First-principles data

When a recoiling C atom in SiC (space group F-43m) (bonded to 4 Si, 184-atom cell at 0 K, kicked about 3° off [-1-1-1], 3° from pointing at a bonded neighbour, on a line that passes 0.1 Å from the Si atom 1.9 Å ahead, one trajectory after a recoil of 46.9 eV) is calculated with r2SCAN meta-GGA (remark: not checked against measurements), the maximum potential energy along the trajectory relative to the perfect crystal is 38.17 eV.

When a recoiling Al atom in Al2O3 (corundum lattice, primary knock-on atom with 6 bonds to O, 190-atom simulation cell at 0 K, initial velocity along [1 -0.1 -0.9 0.02], 42° off the direction of a bond partner, impact parameter 0.5 Å for the Al atom 2.8 Å ahead, one run at a recoil energy of 88.7 eV) is calculated with PBEsol on r2SCAN geometries (remark: not checked against measurements), the maximum potential energy along the trajectory relative to the perfect crystal is 57.83 eV.

We ran PBEsol on r2SCAN geometries on a recoiling O atom in HfO2 (monoclinic baddeleyite structure, axes a < b < c, β = 99°, bonded to 4 Hf, 192-atom cell at 0 K, kicked along [0.99 -1 -0.94], 71° from pointing at a bonded neighbour, on a line that passes 0.1 Å from the O atom 3.6 Å ahead, one trajectory after a recoil of 14.3 eV) (remark: not checked against measurements; may be off, as a trajectory didn't conserve energy well) and found that its maximum potential energy along the trajectory relative to the perfect crystal is 10.86 eV.

When a recoiling Si atom in ordered Si0.5Ge0.5 (space group F-43m, no. 216) (single 9.95 eV recoil event, 4 Ge nearest neighbours, 144-atom supercell at 0 K, initial velocity ~3° from [-1-1-1] and 68° from the vector to one of those neighbours, aimed to miss the Ge atom 4.1 Å ahead by 2.1 Å) is calculated with r2SCAN molecular dynamics, the E_pot(t = 4.04 fs) − E_pot(perfect crystal) is 0.53 eV, the E_pot(t = 5.44 fs) − E_pot(perfect crystal) is 0.86 eV, the E_pot(t = 8.31 fs) − E_pot(perfect crystal) is 1.55 eV, the E_pot(t = 11.31 fs) − E_pot(perfect crystal) is 2.19 eV, the E_pot(t = 17.65 fs) − E_pot(perfect crystal) is 3.15 eV and the E_pot(t = 24.44 fs) − E_pot(perfect crystal) is 4.04 eV.

We ran HSE06 on r2SCAN geometries on a recoiling Si atom in Si (space group Fd-3m, no. 227) (single 10.9 eV recoil event, 4 Si nearest neighbours, 144-atom supercell at 0 K, initial velocity ~3° from [-1-1-1] and 69° from the vector to one of those neighbours, aimed to miss the Si atom 4.0 Å ahead by 2.0 Å) (remark: not checked against measurements) and found that its maximum potential energy along the trajectory relative to the perfect crystal is 10.12 eV.

When a recoiling Si atom in Si3N4 (β-Si3N4 lattice, 182 atoms, T = 0 K, one run, 22.6 eV primary knock-on atom with 4 bonds to N, launched about 3° from directly towards one bond partner, at 3° to the vector to a bonded neighbour and 90° to c, aimed to pass 0.1 Å from the N atom 1.7 Å ahead) is calculated with HSE06 on r2SCAN geometries (remark: not checked against measurements), the maximum potential energy along the trajectory relative to the perfect crystal is 17.35 eV.

When a recoiling Al atom in AlN (space group P63mc) (wurtzite structure, bonded to 4 N, 192-atom cell at 0 K, kicked along [0.91 -0.22 -0.69 -1], 48° from pointing at a bonded neighbour, on a line that passes 0.9 Å from the N atom 4.3 Å ahead, one trajectory after a recoil of 42.8 eV) is calculated with HSE06 on r2SCAN geometries (remark: not checked against measurements), the maximum potential energy along the trajectory relative to the perfect crystal is 32.38 eV.

When a recoiling C atom in C (space group Fd-3m, no. 227) (single 35.7 eV recoil event, 4 C nearest neighbours, 184-atom supercell at 0 K, initial velocity ~3° from [111] and 3° from the vector to one of those neighbours, aimed to miss the C atom 1.5 Å ahead by 0.1 Å) is calculated with r2SCAN meta-GGA (remark: not checked against measurements), the maximum potential energy along the trajectory relative to the perfect crystal is 28.57 eV.

We ran PBEsol on r2SCAN geometries on a recoiling O atom in SiO2 (α-quartz prototype, PKA CN = 2 (Si), N = 180 atoms, T = 0 K, v_0 along [1 -0.75 -0.25 0.2], 66° to a PKA→neighbor bond, impact parameter b = 1.4 Å for O 3.0 Å downrange, E_PKA = 17.2 eV, single run) (remark: not checked against measurements; may be off, as a trajectory didn't conserve energy well) and found that its maximum potential energy along the trajectory relative to the perfect crystal is 12.80 eV.

We ran r2SCAN molecular dynamics on a recoiling As atom in GaAs (space group F-43m, no. 216) (single 27.1 eV recoil event in a 144-atom cell at 0 K, 4-fold Ga coordination, launched ~3° from [110] and 33° from the vector to a bonded neighbour, initial line of flight passing 0.2 Å from the As atom 4.0 Å ahead) and found that its E_pot(t = 61.53 fs) − E_pot(perfect crystal) is 13.06 eV, its E_pot(t = 90.04 fs) − E_pot(perfect crystal) is 16.43 eV, its E_pot(t = 133.11 fs) − E_pot(perfect crystal) is 19.65 eV, its E_pot(t = 200.15 fs) − E_pot(perfect crystal) is 19.29 eV, its E_pot(t = 305.67 fs) − E_pot(perfect crystal) is 17.45 eV and its E_pot(t = 455.54 fs) − E_pot(perfect crystal) is 16.70 eV.

We ran r2SCAN molecular dynamics on a recoiling Ge atom in Ge (space group Fd-3m, no. 227) (single 17.2 eV recoil event, 4 Ge nearest neighbours, 144-atom supercell at 0 K, initial velocity ~3° from [100] and 52° from the vector to one of those neighbours, aimed to miss the Ge atom 1.5 Å ahead by 1.9 Å) and found that its E_pot(t = 663.73 fs) − E_pot(perfect crystal) is 9.38 eV.

We ran PBEsol on r2SCAN geometries on a recoiling Mg atom in MgO (space group Fm-3m, no. 225) (single 117 eV recoil event, 6 O nearest neighbours, 184-atom supercell at 0 K, initial velocity ~3° from [100] and 3° from the vector to one of those neighbours, aimed to miss the O atom 2.1 Å ahead by 0.1 Å) (remark: not checked against measurements) and found that its maximum potential energy along the trajectory relative to the perfect crystal is 66.52 eV.